First-principles data

| Formula | Case | Functional | Remark | Result |
|---|---|---|---|---|
| bare Cu2O(111) | ordered monolayer of the thiol C7H8S (R-SH → RS* + H*, R = benzyl, H* on a surface anion) | rev-vdW-DF2 | not checked against measurements; a non-stoichiometric surface may be more stable; a small difference, which magnifies errors; at one density or more, the molecules pull a cation off the surface, and may etch it; at one density or more, includes a rearrangement of the surface | reaction energy per additional molecule as coverage goes from 3.23 to 4.84 nm⁻² (negative if favourable) -1.8 eV |
| amorphous Si3N4 film surface with NH2 and NH site densities of 4.3 and 4.3 nm⁻², respectively | inhibitor layer of butylamine (bound by BuNH2 → C4H11N*), 1.16 nm² periodic slab model | r2SCAN+rVV10 | this method missed its lab check on layers' densities and losses; another form might fill its gaps; one patch of a glass that a learned potential made; sensitive to the site; the slab has a lower form | reaction energy per added molecule from 0.9 to 1.7 per nm² -0.66 eV; reaction energy per added molecule from 1.7 to 2.6 per nm² 0.39 eV |
| amorphous Al2O3 film surface with an areal OH density of 7.2/nm² | inhibitor layer of (dimethylamino)dimethyl(octyl)silane (bound by SiMe2(nOct)(NMe2) + H* → SiC10H23* + C2H7N), 1.11 nm² periodic slab model | rev-vdW-DF2//r2SCAN+rVV10 | r2SCAN+rVV10 missed its lab check on layers' densities and losses; one patch of a glass that a learned potential made; the slab has a lower form | reaction energy per added molecule from 0 to 0.9 per nm² -1.49 eV; reaction energy per added molecule from 0.9 to 1.8 per nm² -1.06 eV; reaction energy per added molecule from 1.8 to 2.7 per nm² -1.16 eV; reaction energy per added molecule from 2.7 to 3.6 per nm² -0.57 eV |
| clean Cu(100) | ordered monolayer of the phosphonic acid C12H27O3P (R-PO(OH)2 → RPO3H* + ½ H2, R = dodecyl) | BEEF-vdW on rev-vdW-DF2 geometries | not checked against measurements; a small difference, which magnifies errors | reaction energy per additional molecule as coverage goes from 3.94 to 4.51 nm⁻² (negative if favourable) -3.1 eV |
| bare W(110) | ordered monolayer of the phosphonic acid C6H7O3P (R-PO(OH)2 → RPO3* + H2, R = phenyl) | rev-vdW-DF2 | not checked against measurements; a small difference, which magnifies errors | reaction energy per additional molecule as coverage goes from 3.54 to 4.04 nm⁻² (negative if favourable) -4.7 eV; reaction energy per additional molecule as coverage goes from 4.04 to 4.72 nm⁻² (negative if favourable) -3.7 eV |
| amorphous TiO2 film surface with an areal OH density of 4.1/nm² | inhibitor layer of 3-hexyne (bound by hexyne + H* → C6H11*), 1.46 nm² periodic slab model | optB88-vdW//r2SCAN+rVV10 | r2SCAN+rVV10 missed its lab check on layers' densities and losses; one patch of a glass that a learned potential made; sensitive to the site | reaction energy per added molecule from 0 to 0.7 per nm² -2.06 eV; reaction energy per added molecule from 0.7 to 1.4 per nm² -1.82 eV; reaction energy per added molecule from 1.4 to 2 per nm² -1.85 eV; reaction energy per added molecule from 2 to 2.7 per nm² -1.72 eV; reaction energy per added molecule from 2.7 to 3.4 per nm² -1.34 eV |
| clean monoclinic WO3(001) | ordered monolayer of the carboxylic acid C13H10O2 (R-COOH → RCOO* + H*, R = biphenyl-4-yl, H* on a surface anion) | optB88-vdW on rev-vdW-DF2 geometries | not checked against measurements; a small difference, which magnifies errors; at one density or more, protons moved, so the layer isn't quite the equation's product | reaction energy per additional molecule as coverage goes from 1.84 to 3.69 nm⁻² (negative if favourable) -2.5 eV |
| clean Mo(110) | inhibitor layer of thiophene (bound by thiophene → C4H4S*), 1.54 nm² periodic slab model | rev-vdW-DF2//r2SCAN+rVV10 | r2SCAN+rVV10 missed its lab check on layers' densities and losses; a denser layer of further products may form | reaction energy per added molecule from 2 to 2.6 per nm² -3.89 eV |
| bare TiN(100) | inhibitor layer of trimethoxy(phenyl)silane (bound by SiPh(OMe)3 → SiC8H11O2* + CH3O*), 1.78 nm² cell | r2SCAN+rVV10 | this method missed its lab check on layers' densities and losses | reaction energy per added molecule from 0 to 0.6 per nm² -2.19 eV |
| wurtzite CoO(0001) with 5.7 bridging OH per nm² (a model of cobalt's native oxide) | inhibitor layer of acetic acid (bound by AcOH + OH* → C2H3O2* + H2O), 1.40 nm² cell | optB88-vdW//r2SCAN+rVV10 | r2SCAN+rVV10 missed its lab check on layers' densities and losses; this method nearly closes the oxide's gap | reaction energy per added molecule from 0 to 0.7 per nm² -0.92 eV; reaction energy per added molecule from 0.7 to 1.4 per nm² -0.97 eV; reaction energy per added molecule from 1.4 to 2.1 per nm² -0.94 eV; reaction energy per added molecule from 2.1 to 2.8 per nm² -1.09 eV; reaction energy per added molecule from 2.8 to 3.6 per nm² -1.01 eV; reaction energy per added molecule from 3.6 to 4.3 per nm² -1.06 eV |
| bare monoclinic HfO2(-111) | ordered monolayer of the thiol C8H18S (R-SH → RS* + H*, R = octyl, H* on a surface anion) | r2SCAN+rVV10 on rev-vdW-DF2 geometries | not checked against measurements; a small difference, which magnifies errors; at one density or more, protons moved, so the layer isn't quite the equation's product | reaction energy per additional molecule as coverage goes from 2.29 to 4.58 nm⁻² (negative if favourable) -1.4 eV |
| clean Ru(0001) | inhibitor layer of methoxytrimethylsilane (bound by SiMe3(OMe) → SiC4H11O* + ½ H2), 1.57 nm² periodic slab model | RPBE//r2SCAN+rVV10 | r2SCAN+rVV10 missed its lab check on layers' densities and losses | reaction energy per added molecule from 0 to 0.6 per nm² 0.60 eV |
| amorphous SiO2 film surface with an areal OH density of 4.1/nm² | inhibitor layer of p-toluidine (bound by toluidine + OH* → C7H8N* + H2O), 1.45 nm² periodic slab model | r2SCAN+rVV10 | this method missed its lab check on layers' densities and losses; one patch of a glass that a learned potential made; the slab has a lower form; this layer may not form | reaction energy per added molecule from 0 to 0.7 per nm² 0.06 eV; reaction energy per added molecule from 0.7 to 1.4 per nm² 0.12 eV; reaction energy per added molecule from 1.4 to 2.1 per nm² 0.13 eV; reaction energy per added molecule from 2.1 to 2.8 per nm² 0.25 eV |
| amorphous Ta2O5 film surface with an areal OH density of 4.7/nm² | inhibitor layer of acetic acid (bound by AcOH + OH* → C2H3O2* + H2O), 1.27 nm² periodic slab model | r2SCAN+rVV10 | this method missed its lab check on layers' densities and losses; one patch of a glass that a learned potential made; the slab has a lower form | reaction energy per added molecule from 0 to 0.8 per nm² -0.51 eV; reaction energy per added molecule from 0.8 to 1.6 per nm² -0.50 eV; reaction energy per added molecule from 1.6 to 2.4 per nm² -0.20 eV; reaction energy per added molecule from 2.4 to 3.1 per nm² -0.11 eV; reaction energy per added molecule from 3.1 to 3.9 per nm² -0.01 eV |
| bare C54-TiSi2(001) slab | inhibitor layer of pyridine (bound by pyridine → C5H4N* + H*), 1.57 nm² periodic slab model | rev-vdW-DF2//r2SCAN+rVV10 | r2SCAN+rVV10 missed its lab check on layers' densities and losses; the slab has a lower form | reaction energy per added molecule from 0 to 0.6 per nm² -1.39 eV; reaction energy per added molecule from 0.6 to 1.3 per nm² -1.83 eV; reaction energy per added molecule from 1.3 to 1.9 per nm² -1.47 eV; reaction energy per added molecule from 1.9 to 2.6 per nm² -1.25 eV; reaction energy per added molecule from 2.6 to 3.2 per nm² -1.34 eV; reaction energy per added molecule from 3.2 to 3.8 per nm² -0.67 eV |
| Si(111) with a full monolayer of atomic H in atop positions | ordered monolayer of the alkene C13H26 (Si-H* + R-CH=CH2 → Si-CH2CH2R*, R = undecyl) | BEEF-vdW on rev-vdW-DF2 geometries | not checked against measurements; a small difference, which magnifies errors | reaction energy per additional molecule as coverage goes from 3.13 to 3.91 nm⁻² (negative if favourable) -1.0 eV; reaction energy per additional molecule as coverage goes from 3.91 to 5.21 nm⁻² (negative if favourable) 2.5 eV |
| bare Ni(111) | ordered monolayer of the thiol C2H6S (R-SH → RS* + ½ H2, R = ethyl) | rev-vdW-DF2 | not checked against measurements; a small difference, which magnifies errors | reaction energy per additional molecule as coverage goes from 3.85 to 4.81 nm⁻² (negative if favourable) -1.7 eV; reaction energy per additional molecule as coverage goes from 4.81 to 5.50 nm⁻² (negative if favourable) -1.8 eV |